DFT results

DFT-PBEsol run on Mo3CP2 (R32) finished: volume = 12.8 Å³/atom